Computed values

Q: What does DFT (PBEsol) give for the (100) surface of K2PtH4 (No. 139) (11.4 Å thick film)?
A: The computed band gap is 2.52 eV.